Simulation summary

Q: What does HSE06 give for the half-Heusler HfRhAs (110) surface in F-43m (slab thickness = 8.5 Å)?
A: The E$_{vac}$ − E$_{VBM}$ is 3.92 eV.

Task: estimate the HLE17 result for an isolated sheet of chromium thiochloride in P3m1 (1 monolayer).
Answer: E$_{vac}$ − E$_{VBM}$ 8.32 eV

Q: What does WC give for the Ga$_5$NPAs$_3$ (010) surface in Cm (slab thickness = 3.8 Å)?
A: The E$_{vac}$ − E$_{VBM}$ is 5.51 eV.

Q: What does r2SCAN+rVV10 give for the Ge$_3$Si$_2$C (11-20) surface in P3m1 (slab thickness = 3.7 Å)?
A: The E$_{vac}$ − E$_{VBM}$ is 5.06 eV.

Task: estimate the rMS-RPBEl result for the BaSrCl$_4$ (11-20) surface in R-3m (slab thickness = 5.0 Å).
Answer: E$_{vac}$ − E$_{VBM}$ 6.61 eV

Q: What does r2SCAN give for the (111) facet of vacancy-ordered double perovskite cesium hexachlorotellurate(IV) (slab thickness = 6.0 Å)?
A: The E$_{vac}$ − E$_{VBM}$ is 6.20 eV.

Q: What does r2SCAN give for the beta-stannous telluride (11-20) surface (slab thickness = 13.3 Å)?
A: The E$_{vac}$ − E$_{VBM}$ is 4.48 eV.

Q: What does HSEsol give for the (11-20) surface of Ca4MgTe5 in R-3m (6.6 Å film)?
A: The E$_{vac}$ − E$_{VBM}$ is 4.46 eV.

Q: What does HSE12 give for the (100) surface of HfZrSn2S8 in I-4m2 (12.5 Å film)?
A: The E$_{vac}$ − E$_{VBM}$ is 6.87 eV.

Task: estimate the PBEsol result for the (11-20) surface of MgHg3Te4 in R3m (9.2 Å film).
Answer: E$_{vac}$ − E$_{VBM}$ 5.11 eV

Q: What does r2SCAN give for the PbCd$_3$S$_4$ (010) surface in Cm (slab thickness = 8.4 Å)?
A: The E$_{vac}$ − E$_{VBM}$ is 5.50 eV.

Q: What does HSE06 give for an isolated sheet of H$_3$OBr (remark: doubtful)?
A: The E$_{vac}$ − E$_{VBM}$ is 8.47 eV.